DFT results

Calculations on triclinic ordered Ge0.5Sn0.5Si2N4 (P1) (-1.2% uniaxial strain along [100]) with GFN1-xTB (tight binding) (remark: doubtful) yield a harmonic mean of the directional hole effective masses of 2.509 m_0.
With PBEsol, we obtain for tetragonal ordered CaHf0.5Zr0.5O3 (P4/mmm) (remark: doubtful) a harmonic mean of the directional hole effective masses of 1.246 m_0.
With PBE+D3(BJ), we obtain for monoclinic ordered W0.5Mo0.5SSe (Pm) (+1.5% biaxial strain in the (001) plane) a harmonic mean of the directional hole effective masses of 0.716 m_0, an E_strain of 6.221 meV per atom and an average in-plane normal stress (+ tensile, − compressive) of 3.631 GPa.
With LDA, we obtain for orthorhombic YScAlN3 (Imm2) a harmonic mean of the directional hole effective masses of 0.420 m_0.